DFT results

Formula & Space group & Method & Remark & Piezoelectric coefficient d$_{21}$ [pC/N] & Piezoelectric coefficient d$_{22}$ [pC/N] & Piezoelectric coefficient d$_{23}$ [pC/N] & Piezoelectric coefficient d$_{24}$ [pC/N] & Piezoelectric coefficient d$_{25}$ [pC/N] & Piezoelectric coefficient d$_{26}$ [pC/N] \\
\hline
triclinic YZr$_{4}$O$_{9}$ & P1 & r²SCAN and PBEsol+U & signs depend on the cell's orientation & -0.4 & 5.4 & -3.7 & -2.1 & -3.9 & 15.6 \\